1. intermetallic La4RhAgAu2 in R-3m: DFT-r2SCAN ρ 9.27 g/cc
2. YSnF7 (yttrium tin fluoride) in P2_1: DFT-r2SCAN ρ 4.21 g/cc
3. Ba2RuF8 (barium ruthenium fluoride) in C2/m: DFT-r2SCAN (remark: elastically unstable) ρ 4.43 g/cc
4. BaPt2SnSb (barium platinum tin antimonide) in P4/nmm: DFT-r2SCAN ρ 10.6 g/cc
5. Co3Ni7 in C2/m: DFT-r2SCAN ρ 9.21 g/cc
6. Ca2Ni4GeSb3 in P-4m2: DFT-r2SCAN ρ 6.68 g/cc
7. Y3Co2Al5 in P4/mbm: DFT-r2SCAN ρ 4.65 g/cc
8. V3Te4 (vanadium telluride) in C2/m: DFT-r2SCAN ρ 6.42 g/cc
9. BaLaScO4 (barium lanthanum scandium oxide) in I4mm: DFT-r2SCAN ρ 5.96 g/cc
10. Pd2V2O7 (palladium vanadium oxide) in C2/c: DFT-r2SCAN ρ 4.05 g/cc
11. Y2(SeO4)3 in R-3c: DFT-r2SCAN ρ 3.06 g/cc
12. K4NpO2(SO4)2Cl in P2/c: DFT-r2SCAN ρ 3.40 g/cc
13. Bi3SbTe2 in C2/c: r²SCAN+rVV10 (remark: elastically unstable) ρ 8.52 g/cc
14. TlAg2RuBr8 (thallium silver ruthenium bromide) in P2/m: r²SCAN+rVV10 ρ 5.83 g/cc
15. intermetallic Fe8Ga in I4/mmm: DFT-r2SCAN ρ 7.96 g/cc
16. Y2CoRuO6 (yttrium cobalt ruthenium oxide) in P2_1/c: r²SCAN+U ρ 6.30 g/cc
17. Sr2ZrTaO6 in C2/m: DFT-r2SCAN ρ 6.68 g/cc
18. SrPdO2 in Cmcm: DFT-r2SCAN (remark: elastically unstable) ρ 5.93 g/cc
19. intermetallic Ag6Zn5In in Cmmm: DFT-r2SCAN ρ 9.27 g/cc
20. V4FeGaC2 in P-6m2: DFT-r2SCAN ρ 6.38 g/cc
21. MgMn5S8 (magnesium manganese sulfide) in I-4m2: DFT-r2SCAN ρ 3.46 g/cc
22. BiMn2GaS6 (bismuth manganese gallium sulfide) in P2_1/m: DFT-r2SCAN ρ 4.48 g/cc
23. U2RhSi3 (uranium rhodium silicide) in P6/mmm: DFT-r2SCAN ρ 9.47 g/cc
24. CaYAgTeSe2 in Cmcm: r²SCAN+rVV10 (remark: elastically unstable) ρ 5.47 g/cc
25. SmAsSe in P4/nmm: DFT-r2SCAN ρ 7.22 g/cc
26. V3Sb(PO4)4 in Pm: r²SCAN+U ρ 3.64 g/cc
27. intermetallic LaAu4Al4 in P4_2/nmc: DFT-r2SCAN (remark: elastically unstable) ρ 9.86 g/cc
28. ordered Zr0.5Ti2.5Mn2 in P4/mmm: DFT-r2SCAN ρ 6.11 g/cc
29. Sc3C2 (scandium carbide) in R-3m: r²SCAN+rVV10 (remark: elastically unstable) ρ 3.17 g/cc
30. Sr2CuO2(CO3) in I-42m: DFT-r2SCAN ρ 4.79 g/cc
31. U2ScB6C3 in P6/mmm: DFT-r2SCAN ρ 8.16 g/cc
32. intermetallic V3MoRh4 in Pmma: DFT-r2SCAN ρ 9.95 g/cc